Crystal	Case	Functional	Remark	Diffusion activation energy Q = E_f + E_m, stoichiometric crystal at 300 °C [eV]
the Si vacancy on Si-terminated C11b MoSi2(001)	ideal cut, lowest-energy termination	DFT-PBEsol	the same calculation in r2SCAN missed its lab check on pure metals' adatoms; this ideal face wouldn't be stable in equilibrium; may not be converged with the cell's size	1.62